{"compound": "SrTiO3", "space_group": "Imma", "method": "PBEsol", "lattice constant a [Å]": 5.507, "lattice constant b [Å]": 7.779, "lattice constant c [Å]": 5.523, "density [g/cm³]": 5.151, "mean distance to the nearest neighbour [Å]": 2.080, "shortest distance from Ti to its first shell of neighbours [Å]": 1.953, "experiment": "SrTiO3 (Pm-3m): density = 5.13 g/cm³ (synthetic)"}
{"compound": "monoclinic Ag7 O12 V5", "space_group": "#5", "method": "PBE+U", "lattice constant a [Å]": 6.445, "lattice constant b [Å]": 9.313, "lattice constant c [Å]": 10.04, "β of the conventional cell [°]": 101.2}
{"compound": "trigonal C3 Ge1 Si4", "space_group": "#156", "system": "at 1.5 GPa", "method": "rev-vdW-DF2", "lattice constant a [Å]": 3.034, "lattice constant c [Å]": 13.17, "density [g/cm³]": 3.495, "mean distance to the nearest neighbour [Å]": 1.950, "shortest distance from Si to its first shell of neighbours [Å]": 1.867, "longest distance from Si to its first shell of neighbours [Å]": 1.897}
{"compound": "orthorhombic Mo3 Re1 S8", "space_group": "#44", "system": "uniaxial [100] strain of +0.75%", "method": "PBE+D3(BJ)", "lattice constant a [Å]": 3.157, "lattice constant b [Å]": 24.05, "lattice constant c [Å]": 5.444, "density [g/cm³]": 5.870, "mean distance to the nearest neighbour [Å]": 2.392, "shortest distance from Mo to its first shell of neighbours [Å]": 2.398}
{"compound": "cubic O7 W1 Zn4", "space_group": "#216", "system": "(111) biaxial strain, ε = +1%", "method": "LDA", "lattice constant a [Å]": 8.428, "density [g/cm³]": 6.185, "mean distance to the nearest neighbour [Å]": 1.897, "shortest distance from O to its first shell of neighbours [Å]": 1.863, "longest distance from O to its first shell of neighbours [Å]": 1.933, "strain normal to the (111) plane [%]": -1.049}
{"compound": "trigonal Mo1 S3 Se1 Ta1", "space_group": "#156", "method": "rev-vdW-DF2", "lattice constant a [Å]": 3.279, "lattice constant c [Å]": 12.39, "density [g/cm³]": 6.505, "mean distance to the nearest neighbour [Å]": 2.465, "shortest distance from Ta to its first shell of neighbours [Å]": 2.465, "longest distance from Ta to its first shell of neighbours [Å]": 2.468}
{"compound": "tetragonal ZrTiO4 (zirconium titanate)", "space_group": "#115", "system": "at 5 GPa", "method": "r2SCAN", "lattice constant a [Å]": 3.474, "lattice constant c [Å]": 5.125, "density [g/cm³]": 5.452, "mean distance to the nearest neighbour [Å]": 1.984, "shortest distance from Zr to its first shell of neighbours [Å]": 2.013, "longest distance from Zr to its first shell of neighbours [Å]": 2.013, "experiment": "ZrTiO4 (orthorhombic, Pbcn) at ambient pressure: density = 5.15 g/cm³ (theoretical density from unit cell)"}
{"compound": "rhombohedral C3 Ge4 Si3", "space_group": "#160", "method": "PBEsol", "lattice constant a [Å]": 3.524, "lattice constant c [Å]": 44.11, "density [g/cm³]": 4.315, "mean distance to the nearest neighbour [Å]": 2.068, "shortest distance from Ge to its first shell of neighbours [Å]": 1.946, "longest distance from Ge to its first shell of neighbours [Å]": 2.383}
{"compound": "trigonal HfO2 (hafnium dioxide)", "space_group": "#152", "method": "PBEsol", "lattice constant a [Å]": 6.128, "lattice constant c [Å]": 6.728, "density [g/cm³]": 4.793, "mean distance to the nearest neighbour [Å]": 1.936, "shortest distance from O to its first shell of neighbours [Å]": 1.936, "longest distance from O to its first shell of neighbours [Å]": 1.936, "experiment": "HfO2 (phase not stated): density = 10.2 g/cm³"}
{"compound": "monoclinic Co1 Ni1 Si4", "space_group": "#12", "system": "uniaxial [100] strain of -3.6%", "method": "PBEsol", "lattice constant a [Å]": 12.06, "lattice constant b [Å]": 3.789, "lattice constant c [Å]": 6.611, "density [g/cm³]": 5.117, "mean distance to the nearest neighbour [Å]": 2.267, "shortest distance from Ni to its first shell of neighbours [Å]": 2.272}
{"compound": "hexagonal Co6 Nb1 Ta1", "space_group": "#187", "system": "uniaxial [1-100] strain of +1.2%", "method": "PBEsol", "lattice constant a [Å]": 5.139, "lattice constant c [Å]": 4.083, "density [g/cm³]": 11.25, "mean distance to the nearest neighbour [Å]": 2.448, "shortest distance from Nb to its first shell of neighbours [Å]": 2.540, "longest distance from Nb to its first shell of neighbours [Å]": 2.572}
{"compound": "orthorhombic Ge1 La1 Ni1 Si1", "space_group": "#62", "method": "PBE", "lattice constant a [Å]": 6.889, "lattice constant b [Å]": 4.193, "lattice constant c [Å]": 10.54}
{"compound": "orthorhombic Ge3 O8 Si1", "space_group": "#71", "method": "PBEsol", "lattice constant a [Å]": 5.674, "lattice constant b [Å]": 6.167, "lattice constant c [Å]": 6.188, "density [g/cm³]": 5.736, "mean distance to the nearest neighbour [Å]": 1.831, "shortest distance from O to its first shell of neighbours [Å]": 1.788}
{"compound": "monoclinic Al1 B7 N6 P2", "space_group": "#8", "method": "PBE+D3(BJ)", "lattice constant a [Å]": 26.75, "lattice constant b [Å]": 2.724, "lattice constant c [Å]": 4.781, "density [g/cm³]": 2.382, "mean distance to the nearest neighbour [Å]": 1.534, "β of the conventional cell [°]": 95.61}
{"compound": "monoclinic Fe1 K1 S1 Se1", "space_group": "#9", "system": "(001) biaxial strain, ε = +2.4%", "method": "PBE", "remark": "not the ground state", "lattice constant a [Å]": 7.345, "lattice constant b [Å]": 11.83, "lattice constant c [Å]": 5.455, "density [g/cm³]": 3.136, "mean distance to the nearest neighbour [Å]": 2.504, "shortest distance from Se to its first shell of neighbours [Å]": 2.331}
{"compound": "hexagonal Nd1 Ni5 Sn1", "space_group": "#194", "method": "PBE", "lattice constant a [Å]": 4.917, "lattice constant c [Å]": 19.70, "experiment": "a = 4.923, c = 19.73 Å (CeNi5Sn type)"}